Computed values

When Ge3N4 in I-43d is calculated with PW91, the theoretical band gap is 1.60 eV.
We ran PBEsol on Pd2Au3In2Ge3 in P2/m and found that its volume is 18.5 Å³/atom.
When NW in P6_3/mmc, no. 194 is calculated with r2SCAN+rVV10, the density of states within about 0.2 eV of the Fermi level is 0.377 states/eV per atom and the mean Fermi velocity is 8.495 10⁵ m/s.
We ran PBE on C3Ge2SnTa4 in P3m1, no. 156 and found that its theoretical band gap is 0.00 eV.